Simulation summary

Cs<sub>2</sub>Cu<sub>3</sub>Se<sub>4</sub> (C2/m) / DFT-r2SCAN / shear modulus: 12 GPa / Young's modulus: 31 GPa
Ag<sub>5</sub>Ga<sub>6</sub>O<sub>12</sub> (P2<sub>1</sub>/m) / DFT-r2SCAN / shear modulus: 41 GPa / Young's modulus: 112 GPa
LiCd<sub>2</sub>AlTe<sub>4</sub> (I-4) / DFT-r2SCAN / shear modulus: 15 GPa / Young's modulus: 38 GPa
CsPtGa<sub>2</sub> (R-3m) / r2SCAN+rVV10 / shear modulus: 21 GPa / Young's modulus: 55 GPa
RbCu<sub>2</sub>I<sub>3</sub> (Pnma) / r2SCAN+rVV10 / shear modulus: 8 GPa / Young's modulus: 22 GPa
Y2Co3Al9 (Cmcm) / DFT-r2SCAN / shear modulus: 85 GPa / Young's modulus: 206 GPa
LiCa<sub>7</sub>Fe<sub>8</sub>Te<sub>8</sub>O<sub>48</sub> (P1) / r2SCAN+U / shear modulus: 46 GPa / Young's modulus: 118 GPa
Ca<sub>3</sub>CuGa<sub>2</sub>P<sub>3</sub>S (R-3m) / DFT-r2SCAN / shear modulus: 51 GPa / Young's modulus: 124 GPa
YZrPd2 (Amm2) / DFT-r2SCAN / shear modulus: 28 GPa / Young's modulus: 79 GPa
SnBi (P6<sub>3</sub>/mmc) / r2SCAN+rVV10 / shear modulus: 12 GPa / Young's modulus: 31 GPa
Ni3GeSi5 (P3m1) / DFT-r2SCAN / shear modulus: 56 GPa / Young's modulus: 150 GPa
Na<sub>2</sub>Nb<sub>3</sub>O<sub>6</sub> (P6<sub>3</sub>/mcm) / DFT-r2SCAN / shear modulus: 82 GPa / Young's modulus: 203 GPa
PtAlSi (Cmce) / DFT-r2SCAN / shear modulus: 77 GPa / Young's modulus: 200 GPa
Na<sub>2</sub>TiTeO<sub>6</sub> (R3) / DFT-r2SCAN / shear modulus: 44 GPa / Young's modulus: 112 GPa
Mn2FeH6 (Fm-3m) / DFT-r2SCAN / shear modulus: 59 GPa / Young's modulus: 145 GPa
CaMgSe<sub>2</sub> (R-3m) / DFT-r2SCAN / shear modulus: 37 GPa / Young's modulus: 92 GPa
Fe<sub>7</sub>AlB<sub>6</sub> (Pmma) / DFT-r2SCAN / shear modulus: 157 GPa / Young's modulus: 384 GPa
NiTi<sub>2</sub>O<sub>5</sub> (Cmcm) / r2SCAN+U / shear modulus: 75 GPa / Young's modulus: 197 GPa
ScMoO<sub>3</sub> (R3c) / r2SCAN+U / shear modulus: 75 GPa / Young's modulus: 199 GPa
YCo2Al (Pmma) / DFT-r2SCAN / shear modulus: 50 GPa / Young's modulus: 128 GPa
PbTaO<sub>2</sub>N (P3<sub>1</sub>) / DFT-r2SCAN / shear modulus: 68 GPa / Young's modulus: 172 GPa
LaPdSn (Pnma) / DFT-r2SCAN / shear modulus: 29 GPa / Young's modulus: 77 GPa
LiBiMg<sub>7</sub>Sn<sub>3</sub>O<sub>16</sub> (P2) / DFT-r2SCAN / shear modulus: 67 GPa / Young's modulus: 173 GPa
KCuHfS<sub>3</sub> (Cmcm) / r2SCAN+rVV10 / shear modulus: 32 GPa / Young's modulus: 79 GPa
Na2ZnSn2As4 (P-4m2) / r2SCAN+rVV10 / shear modulus: 25 GPa / Young's modulus: 64 GPa
Ba3GaN3 (P21/c) / r2SCAN+rVV10 / shear modulus: 26 GPa / Young's modulus: 69 GPa
alpha-MoO<sub>3</sub> / r2SCAN+rVV10 / shear modulus: 60 GPa / Young's modulus: 146 GPa
OsAs<sub>2</sub>Se (P2<sub>1</sub>/c) / DFT-r2SCAN / shear modulus: 89 GPa / Young's modulus: 215 GPa
Mg4Ag11Be (Pm-3m) / DFT-r2SCAN / shear modulus: 20 GPa / Young's modulus: 57 GPa
AgAl<sub>3</sub>As<sub>2</sub>Te<sub>2</sub> (P-4m2) / r2SCAN+rVV10 / shear modulus: 25 GPa / Young's modulus: 66 GPa
Sc<sub>4</sub>PtSb<sub>4</sub> (P-43m) / DFT-r2SCAN / shear modulus: 31 GPa / Young's modulus: 82 GPa
orthorhombic Cr<sub>2</sub>Mo<sub>3</sub>O<sub>12</sub> / r2SCAN+U / shear modulus: 34 GPa / Young's modulus: 81 GPa